DFT results

| compound | space group | functional | remark | result |
|---|---|---|---|---|
| Th3Pt4 | R-3 | r²SCAN | - | interband part of Im ε(ω) at a photon energy of 3 eV 14; interband part of Im ε(ω) at a photon energy of 5 eV 11 |
| CaLaIrCu | Amm2 | r²SCAN | - | ωp 3.71 eV; rms Fermi velocity ⟨v_F²⟩^(1/2) 4.88 ×10⁵ m/s; ρ0λ product 18.1 ×10⁻¹⁶ Ω m²; plasma frequency along the direction where it is lowest 3.53 eV; max. plasma freq. 4.02 eV; figure of merit ρλ along the optimal transport axis 16.4 ×10⁻¹⁶ Ω m² |
| Sc9In3O2 | P-3m1 | r²SCAN | - | 3d-projected electron count per Sc site in the occupied bands 1.8; occupied Sc 3d band center relative to the Fermi level -1.67 eV; 5s-projected electron count per In site in the occupied bands 1.2; occupied In 5s band center relative to the Fermi level -6.29 eV; 5p-projected electron count per In site in the occupied bands 2.9; occupied In 5p band center relative to the Fermi level -2.21 eV |
| Ba2Pd3AgSb4 | P-4m2 | r2SCAN+rVV10 | - | heat of formation -0.81 eV per atom |
| Y6InGe2Te3 | C2/m | r2SCAN+rVV10 | - | average Bader charge of Y 1.69 e; average Bader charge of In -1.70 e; average Bader charge of Ge -2.10 e; average Bader charge of Te -1.41 e |
| YRuIr | Imma | r²SCAN | metallic, and in good metals electrons carry most of the heat | B/G 3.34; longitudinal wave velocity 4.77 km s⁻¹; speed of sound (transverse waves) 2.21 km s⁻¹; mean sound speed 2.49 km s⁻¹; Debye characteristic temperature 284 K; minimum lattice thermal conductivity κ_min 0.75 W/mK |
| PaCuGe | P-6m2 | r²SCAN | - | heat of formation -0.41 eV per atom |
| KPuV2O8 | C2/m | r2SCAN+U | - | volume 17.4 Å^3/atom |